Simulation summary

At the DFT (r2SCAN) level, boron on the carbon sublattice at the Si-core 90° Shockley partial dislocation in SiC (silicon carbide) (F-43m, No. 216) (Burgers vector 1/6⟨112⟩, line along ⟨110⟩, glide plane (111), core structure: glide set, with the double-period reconstruction, one defect per 12.3 Å of line) (remark: not checked against measurements) shows a +1/-1 charge-state transition energy at the dislocation core, referenced to the bulk valence band edge of 1.12 eV, a charge transition level ε(+1/0) in the bulk, relative to the VBM of 0.03 eV and a charge transition level ε(0/-1) in the bulk, relative to the VBM of 0.42 eV.